First-principles data

Formula & Space group & Case & Functional & Result \\
\hline
F$_{12}$P$_{4}$Pt & I-43m & - & HSE06+D3 & cell volume per atom 16.2 Å3/atom \\
V$_{2}$C (divanadium carbide) & P-3m1 & (01-12) slab & r2SCAN & surface energy 2.90 J/m^2 \\
IrPt$_{2}$Zr & P4/mmm & - & PBEsol & shear modulus 134 GPa; E 344 GPa \\
Hf$_{6}$La$_{2}$N$_{15}$Y$_{5}$ & Cm & - & r2SCAN & cell volume per atom 13.8 Å3/atom \\